Simulation summary

CdInGaTe4 (I-4) was studied in HSE, where its calculated lowest direct bandgap equals 1.82 eV, its theoretical density equals 5.46 g/cm³ and its ΔE vs. competing phases equals 3 meV per atom.

NiFe2TcO6 (R3) was studied in r2SCAN+U, where its highest magnetic moment on any atom equals 3.91 μ_B, its net magnetization equals 0.11 T and its ferromagnetic stabilization energy relative to the lowest competing magnetic order equals -218 meV per magnetic atom.